Calculated properties

crystal; system; method; remark; internuclear distance of the nitrogen-hydrogen bond [Å]; internuclear distance of the nitrogen-silicon bond [Å]; surface–adsorbate N–In bond length [Å]
Si(100)-(2×1), with one NH2 and one H on each dimer, and every NH2 on the same side of the row; "surface N atom (bonded to H and Si, and to In of the adsorbate; level with the adsorbate-free surface's top heavy atom) beside the adsorbed product of the step N-H* + InMe3 → N-InMe2* + CH4, coverage 0.85 per nm²"; r²SCAN+rVV10; the product may have lower forms; 1.02; 1.71; 2.14